DFT results

crystal  symmetry  theory  result
hexagonal RbGa3(SeO3)2F6  P63mc, no. 186  r²SCAN shifted to the HSE06 gap  refractive index at 589 nm (across c) 1.66; refractive index at 589 nm (along c) 1.58
monoclinic PaRuGa2  P21/m, no. 11  DFT-r2SCAN  permittivity at 633 nm (ε1) 12; permittivity at 633 nm (ε2) 27
beta′-AgZn  Pm-3m  DFT-r2SCAN  states at the Fermi level 0.23 per eV per atom
orthorhombic MnNi6Pt5  Cmmm, no. 65  DFT-r2SCAN  resistivity times mean free path along worst axis 10.2 ×10⁻¹⁶ Ω m²; spin polarisation of current 53 %
hexagonal La3AuSiSe7  P63, no. 173  r²SCAN + SOC  valence spin splitting 110 meV; conduction spin splitting 0.00 meV
monoclinic BaUTiO6  P21/c, no. 14  DFT-r2SCAN  bulk over shear modulus 2.40; longitudinal sound speed 4.40 km/s; transverse sound speed 2.28 km/s; mean sound speed 2.55 km/s; Debye temperature 305 K; minimum lattice thermal conductivity 0.80 W/(m K)
tetragonal CoNi2Pt  I4/mmm, no. 139  DFT-r2SCAN  permittivity at 633 nm (ε1) -11; permittivity at 633 nm (ε2) 30
BaCaAu  P21/c  DFT-r2SCAN  resistivity times mean free path along worst axis 37.3 ×10⁻¹⁶ Ω m²